Crystal	Symmetry	System	Theory	Result	experiment
SiSe2	I-42d	-	G0W0 with spin-orbit coupling	calculated band gap E_g 3.8 eV	SiSe2 (phase not stated): band gap 2.4 eV
Mg2Pt13Ag5	C2/m	-	r2SCAN meta-GGA	net magnetization 0.0 μ_B/atom	-
LiMgGaO3	Cmc21, orthorhombic	-	DD-r2SCANH with spin-orbit coupling	calculated band gap E_g 6.4 eV	-
Mg3BSb3	P63/m, hexagonal	(21-30) face	r2SCAN+rVV10	specific surface energy 0.4 J/m^2	-
GdFeO3-type YTiO3	-	(112) face	r2SCAN meta-GGA	specific surface energy 1.4 J/m^2	-
BaZrGe3O9	P-6c2, hexagonal	-	r2SCAN meta-GGA	ρ_calc 4.46 g/cm3; energy relative to competing phases 16 meV/atom; crystal binding energy relative to isolated atoms 5.66 eV/atom	-
Ti2Co3Si	P63/mmc	-	r2SCAN, from the Fermi surface	average plasma frequency 3.20 eV	-
LiCuHgHfO4	P2/c, monoclinic	-	r2SCAN meta-GGA	ρ_calc 8.03 g/cm3; energy relative to competing phases 73 meV/atom; crystal binding energy relative to isolated atoms 4.97 eV/atom	-
MgCdSe2	P-4m2, tetragonal	-	the study of doping limits (r2SCAN+rVV10, against HSE06's band edges)	n-type doping limit below the CBM -0.47 eV; E_pin(p-type) − E_VBM 0.15 eV	-
YScN2	R-3m	-	HSE06 hybrid DFT	calculated min. direct gap 1.70 eV; calculated band gap with SOC 0.93 eV	-
2H-NbS2	-	-	optB86b-vdW	ρ_calc 4.58 g/cm3; energy relative to competing phases -1 meV/atom; density of states at the Fermi energy 0.92 per eV per atom	density 4.41 g/cm³ (hexagonal)
BeZrTa2N4	P2/m, monoclinic	-	r2SCAN meta-GGA	bulk modulus B 253 GPa	-
Pt3(NH3)2(As2)3	P21/c, monoclinic	-	rev-vdW-DF2	ρ_calc 7.75 g/cm3	-
Sc2SnO	Pnma, orthorhombic	-	r2SCAN meta-GGA	formation energy per atom -1.9 eV/atom	-
Ni2PdPt2	R-3m, rhombohedral	-	r2SCAN meta-GGA	net magnetization 0.0 μ_B/atom	-
Ti3Pt2N2	R-3m, rhombohedral	-	r2SCAN meta-GGA	mean atomic volume 12 Å3/atom	-
Pd5B2	P-3m1	(10-10) surface	r2SCAN meta-GGA	vacuum work function 4.8 eV	-
Ba4Ge3O10	C2, monoclinic	-	r2SCAN meta-GGA	formation energy per atom -2.6 eV/atom	-
Ba7Bi2V6O25	P1, triclinic	-	r2SCAN meta-GGA	calculated band gap E_g 2.9 eV	-
Hf3Pt2CuInSn2	P3m1, trigonal	-	HSE06 hybrid DFT	calculated min. direct gap 1.40 eV; calculated band gap with SOC 0.65 eV	-
Tl2BiO(BO3)	P-1	-	r2SCAN meta-GGA	fraction of the Wulff shape covered by the predominant {hkl} family 65 %; equilibrium morphology flatness 4.65; equilibrium crystal shape (ECS) elongation 1.25; 5 nm particle formation energy -1.466 eV/atom	-
Pd3PtSb4	P2/m, monoclinic	(110) face	r2SCAN meta-GGA	H adsorption energy (r2SCAN) -0.11 eV; energy of adsorption of CO (r²SCAN meta-GGA) -0.76 eV; r²SCAN adsorption energy difference ΔE_H − ΔE_CO 0.65 eV	-
Zr28Ti8In8Pb6SnC20Bi6	Cm, monoclinic	no spin	r2SCAN meta-GGA	ρ_calc 7.68 g/cm3; crystal binding energy relative to isolated atoms 5.97 eV/atom; density of states at the Fermi energy 0.289 per eV per atom	-
Sc4TiN5	I4/mmm, tetragonal	-	r2SCAN meta-GGA	ρ_calc 4.52 g/cm3; energy relative to competing phases 15 meV/atom; crystal binding energy relative to isolated atoms 6.60 eV/atom; density of states at the Fermi energy 0.15 per eV per atom	-